DFT results

compound	case	theory	remark	E_vac − E_CBM [eV]
BaSiCS	two-dimensional (2D) nanosheet, lattice parameters set to PbSiCS values	HSE06 hybrid DFT	doubtful	4.92
Bi2Sc2SeTe5	two-dimensional (2D) nanosheet	optB86b-vdW	doubtful	4.41
AlOCl	two-dimensional (2D) nanosheet	PBE+U	-	1.88
Mo2S3Se	two-dimensional (2D) nanosheet	DFT-LDA	doubtful	4.71